[r2SCAN on r2SCAN+rVV10 geometries] hydroxylated anatase TiO2(001), with 4.7 terminal OH per nm², C atom (in C7H20NSi, which has no bond to the surface; bonded to 3 H and C; 2.3 Å above the adsorbate-free surface's top heavy atom) of reacted SiMe3(NEt2) (turned into C7H20NSi (with H from the slab, with no bond to the surface)), coverage 0.78 per nm² (remark: the real surface's full reconstruction is left out; other products may be lower): Bader charge of C (ground state) = -0.04 e, Bader charge of C (with the core hole, counting its charge) = -1.14 e, adsorbate's gain of Bader electrons with the core hole (which overstates the charge transfer) = 0.07
[r2SCAN on r2SCAN+rVV10 geometries] clean (0001) surface of β-Si3N4, C atom (bonded to 3 H and C; 2.0 Å above the adsorbate-free surface's top heavy atom; one of 7 alike) of intact adsorbed Ti(OiPr)4, coverage 0.67 per nm² (remark: the surface is metastable, as it has a lower form): Bader charge of C (ground state) = -0.03 e, Bader charge of C (with the core hole, counting its charge) = -1.14 e, adsorbate's gain of Bader electrons with the core hole (which overstates the charge transfer) = 0.13, range of the initial-state C 1s shifts over the like atoms (highest less lowest) = 0.48 eV
[r2SCAN on r2SCAN+rVV10 geometries] α-cristobalite SiO2(101) with a surface NH2 density of 4.9 nm⁻², C atom (in C4H10AlO; bonded to 3 H and Al) of the adsorbed product of the step N-H* + AlMe2(OiPr) → N-AlMe(OiPr)* + CH4, coverage 0.61 per nm² (remark: one of several forms of this termination; the surface is metastable, as it has a lower form; the product may have lower forms): Bader charge of C (ground state) = -0.69 e, Bader charge of C (with the core hole, counting its charge) = -1.33 e, adsorbate's gain of Bader electrons with the core hole (which overstates the charge transfer) = 0.10
[r2SCAN meta-GGA] 4H-CSi, Ga_Si–S_C, 4H polytype, charge +1, on the Si site with 4 C at 1.89 to 1.90 Å and the C site with 4 Si at 1.89 Å: Bader charge of C (mean over 3 atoms 4.1 Å from the defect's centre) = -2.77 e
[r2SCAN meta-GGA] excess carbon atom in a-Ir45Ta55, in one cell, at the most stable site, with nearby atoms Ta 2.11, Ta 2.14, Ta 2.19, Ta 2.22, Ta 2.34, Ta 2.42 Å away (remark: a learned potential made the glass): Bader charge of C = -1.90 e, rough partial volume of C = 4.5 Å³, largest displacement of a host atom (one of Ta) = 0.62 Å
[r2SCAN on r2SCAN+rVV10 geometries] hydroxylated (-111) surface of monoclinic ZrO2 with 4.5 bridging OH groups per nm², C atom (bonded to 2 O and C, and to O of the surface) of intact adsorbed CF3COOH, coverage 0.75 per nm² (remark: at best metastable, as a reacted form is lower; a bond of the surface opens): Bader charge of C (ground state) = 1.75 e, Bader charge of C (with the core hole, counting its charge) = 0.54 e, adsorbate's gain of Bader electrons with the core hole (which overstates the charge transfer) = 0.70
[r2SCAN on r2SCAN+rVV10 geometries] bare InAs(110) surface, C atom (in C2H6Al; bonded to 3 H and Al; C-Al 1.98 Å) of the adsorbed product of the step AlMe3 → AlMe2* + Me*, coverage 0.64 per nm² (remark: the product may have lower forms): Bader charge of C (ground state) = -0.63 e, Bader charge of C (with the core hole, counting its charge) = -1.39 e, adsorbate's gain of Bader electrons with the core hole (which overstates the charge transfer) = 0.22
[r2SCAN on r2SCAN+rVV10 geometries] clean (110) surface of molybdenum, C atom (bonded to 2 H and 2 C; C-C 1.52 to 1.53 Å) of intact adsorbed BuPO3H2, coverage 0.65 per nm²: Bader charge of C (ground state) = 0.01 e, Bader charge of C (with the core hole, counting its charge) = -1.09 e, adsorbate's gain of Bader electrons with the core hole (which overstates the charge transfer) = 0.33
[r2SCAN on r2SCAN+rVV10 geometries] Ru(0001) surface with a 1/4 ML p(2×2) oxygen adlayer in hcp hollow sites, C atom (in C4H11NSi; bonded to 3 H and C; 3.3 Å above the adsorbate-free surface's top heavy atom) of reacted SiH3(NEt2) (split into C4H11NSi (on O and Ru) and 2 × H (on Ru)), coverage 0.99 per nm² (remark: other products may be lower): Bader charge of C (ground state) = 0.03 e
[r2SCAN on r2SCAN+rVV10 geometries] bare Cu(111), C atom (bonded to O and 2 C; one of 2 alike) of intact adsorbed 2,2,6,6-tetramethyl-3,5-heptanedione (enol), coverage 0.67 per nm²: Bader charge of C (ground state) = 0.80 e, Bader charge of C (with the core hole, counting its charge) = -0.37 e, adsorbate's gain of Bader electrons with the core hole (which overstates the charge transfer) = 0.95, range of the initial-state C 1s shifts over the like atoms (highest less lowest) = 0.09 eV
[r2SCAN on r2SCAN+rVV10 geometries] bare NiSi(010), in the setting Pnma, whose b is the shortest axis, C atom (bonded to H and 2 C, and to Ni of the surface; one of 2 alike) of adsorbed MgCp2 (with a ligand detached from its metal), coverage 0.89 per nm² (remark: the thin slab distorts; the surface is metastable, as it has a lower form; partly dissociated, with a bond stretched by over 18%; at best metastable, as a reacted form is lower): Bader charge of C (ground state) = -0.07 e, Bader charge of C (with the core hole, counting its charge) = -1.24 e, adsorbate's gain of Bader electrons with the core hole (which overstates the charge transfer) = 0.75, range of the initial-state C 1s shifts over the like atoms (highest less lowest) = 0.19 eV
[r2SCAN on r2SCAN+rVV10 geometries] hydroxylated α-Al2O3(1-102), with 4.1 terminal OH and 4.1 bridging OH per nm², C atom (bonded to 2 H, O and C) of intact adsorbed EtOH, coverage 0.82 per nm²: Bader charge of C (ground state) = 0.43 e, Bader charge of C (with the core hole, counting its charge) = -0.63 e, adsorbate's gain of Bader electrons with the core hole (which overstates the charge transfer) = 0.13